DFT results

orthorhombic ZnGeN2 in Pna21 / PBEsol / relative energy vs. the Ima2 polymorph: -463.4 meV per atom